At the PBEsol ΔSCF on r2SCAN+rVV10 geometries level, an In atom (in CH3In; bonded to C, and to Cl and Si of the surface) of reacted InMe3 (split into CH3ClIn (with Cl from the slab, on Si) and C2H6 (with no bond to the surface)) on Si0.5Ge0.5(100)-(2×1) with the dangling bond of every dimer atom saturated by one Cl (coverage 0.82 per nm²) (remark: not checked against measurements; one random arrangement of the alloy; other products may be lower) shows an In 3d5/2 BE shift (ref. In with 3 C neighbors in InMe3 gas) of -0.38 eV.
According to PBEsol ΔSCF on r2SCAN+rVV10 geometries, a surface In atom (bonded to 5 O, and to O of the adsorbate; 0.9 Å below the adsorbate-free surface's top heavy atom) beside intact adsorbed EtOH on pristine bixbyite-type In2O3(111) (coverage 0.56 per nm²) has an In 3d5/2 core-level shift with respect to the substrate line of -0.05 eV.